Simulation summary

Q: What does PBE give for LiVO2 (space group Cm)?
A: The net moment is 0.0 μB per atom.

Q: What does r2SCAN give for MnFeCoNi (space group F-43m)?
A: The density is 7.95 g/cm³, the cohesive energy is 4.51 eV/atom and the states at Fermi level is 0.554 per eV per atom.

Task: estimate the r2SCAN+rVV10 result for TlCr2SbO6 (space group R-3).
Answer: calculated band gap 2.8 eV

Task: estimate the r2SCAN result for UNpReB6 (space group Pbam).
Answer: density 12.39 g/cm³, energy above competing phases -13 meV/atom, cohesive energy 6.67 eV/atom and states at Fermi level 0.40 per eV per atom